## monoclinic Cd3Hg3S4Se2 [#8], ε_[100] = +0.8%, uniaxial
DFT (PBEsol) results
V/N: 26.3 A^3/atom